Task: estimate the r2SCAN+SOC result for PbAl3Ta2 (space group Fmmm).
Answer: enthalpy of formation 0.1 eV per atom

Q: What does PET-MAD-S 1.6 (machine-learned potential) give for La2Mg3 (space group C2/m) (remark: doubtful: the cells may differ in a second way, such as a distortion that only some of them made, so their differences needn't come from the stated change)?
A: The atomic volume is 28 Å³/atom.

Task: estimate the DFT-PBEsol result for Zn2GeSiSb4 (space group I-42m).
Answer: C33 80.26 GPa, C44 36.12 GPa, Hill-averaged Poisson ratio 0.285, isotropic aggregate VP 4.100 km/s, transverse sound velocity vt of the polycrystalline aggregate 2.248 km/s and elastic Debye temperature θD 247.0 K

Task: estimate the PET-OMAD-S (machine-learned potential) result for In2BP3 (space group I-4m2).
Answer: atomic volume 20 Å³/atom

Task: estimate the DFT-PBEsol result for HgLiCsSe2 (space group I-4m2).
Answer: lowest zone-center optical phonon frequency (negative if imaginary) 46.00 cm-1

Task: estimate the DFT-PBEsol result for Mg2HgZnSe4 (space group Pmm2).
Answer: electron effective mass 0.11 m0

Task: estimate the vdW-DF3-opt1 result for ZnNaRbO2 (space group C2/c).
Answer: atomic volume 16 Å³/atom

Task: estimate the PET-OMAD-S (machine-learned potential) result for CaAs2 (space group P21/m).
Answer: atomic volume 22 Å³/atom

Task: estimate the DD-RSH-CAM result for CdCu2I4 (space group P-42m).
Answer: calculated Eg (direct) 3.457 eV

Q: What does DFT (r2SCAN) give for ordered Hf0.25Zr0.75 (space group Pmm2)?
A: The enthalpy of formation is 0.0 eV per atom.

Q: What does hybrid DFT (HSE06) give for wurtzite Si0.5Ge0.5 (space group P63mc) (remark: doubtful: it includes the strain energy of another functional's geometry)?
A: The enthalpy of formation is 0.0 eV per atom.

Q: What does vdW-DF-C09 give for GaAgGeSe4 (space group I-4)?
A: The electron effective mass is 0.12 m0.

Q: What does DFT (r2SCAN) give for Si4C3Ge (space group I-42m) (under uniaxial strain of +1% in the [110] direction, other dimensions fixed)?
A: The calculated Eg is 0.4 eV.

Task: estimate the SevenNet-0 (machine-learned potential) result for Fe4Ir (space group I4/m) (+1% uniaxial strain along [110]).
Answer: atomic volume 12 Å³/atom

Task: estimate the DFT (r2SCAN) result for IrSbTe (space group P213).
Answer: atomic volume 22 Å³/atom

Task: estimate the HISS result for Cd3MgS2Se2 (space group R3m).
Answer: calculated Eg 2.2 eV

Task: estimate the DFT-PBEsol result for MoCuO4-III (biaxially strained by -3% in the (010) plane) (remark: not the ground state; doubtful: two programs disagree under PBEsol).
Answer: density of states within about 0.4 eV of the Fermi energy 0.350 states/eV per atom, maximum atom-resolved spin moment 0.000 μ_B, strain energy 11.41 meV/atom and half-trace of the in-plane stress tensor (compression negative) -5.817 GPa

Task: estimate the Stillinger-Weber (force field) result for Cd4ZnS2Se3 (space group R3m) (+2% (0001) biaxial strain, out-of-plane dimension fixed) (remark: without LO-TO splitting).
Answer: maximum zone-center phonon frequency (no LO-TO splitting) 387 cm-1

Q: What does BLYP give for TlLiSSe (space group I212121)?
A: The atomic volume is 28 Å³/atom.

Q: What does DFT-PBEsol give for Mg2CaSb2 (space group P-3m1) (at p = 8 GPa)?
A: The volumetric strain is -13.17 %.

Q: What does r2SCAN+D4 give for Be4SO3 (space group P-43m) (remark: doubtful)?
A: The harmonic mean of the directional hole effective masses is 0.689 m0.

Task: estimate the TM result for InAg2Cu (space group I4/mmm).
Answer: density of states within about 0.2 eV of the Fermi energy 0.297 states/eV per atom and average Fermi velocity 11.87 10⁵ m/s

Task: estimate the SevenNet-0 (machine-learned potential) result for ordered Hg0.2Zn0.8S (space group I-4).
Answer: G_VRH 25.81 GPa, E_Hill 68.34 GPa, C11 92.75 GPa, C12 46.92 GPa, C13 54.13 GPa and C33 86.05 GPa

Q: What does DFT (r2SCAN) give for HfIn2O5 (space group Cmcm)?
A: The harmonic mean of the directional hole effective masses is 1.502 m0.

Q: What does PET-OMAD-S (machine-learned potential) give for WMo4 (space group C2/m)?
A: The lowest zone-center optical phonon frequency (negative if imaginary) is 137.1 cm-1.

Q: What does WC give for Ni3Zn3Si (space group R-3m) (remark: doubtful)?
A: The density of states within about 0.2 eV of the Fermi energy is 0.499 states/eV per atom.

Task: estimate the DFT-PBEsol result for HgCd3BeTe5 (space group P1).
Answer: calculated Eg 0.8 eV

Task: estimate the hybrid DFT (HSE06) result for V2TiTa3C6 (space group P4mm).
Answer: calculated Eg 0.0 eV

Q: What does hybrid DFT (HSE06) give for Mn3Nb2Si (space group R-3m) (remark: doubtful)?
A: The atomic volume is 16 Å³/atom.

Q: What does DFT-PBEsol give for Cr4MoSc (space group F-43m)?
A: The B0 is 220 GPa.

Task: estimate the DFT (r2SCAN) result for ScRuGe (space group P-62m).
Answer: phonon resistivity ρph perpendicular to c at room temperature 1126 micro-ohm cm, 300 K lattice-scattering resistivity along c 27.04 micro-ohm cm, λ 0.375 and conduction-electron mean free path at room temperature 3.858 nm

Q: What does DFT (r2SCAN) give for CaYPt2 (space group Amm2)?
A: The electrical resistivity at 300 K is 13 micro-ohm cm.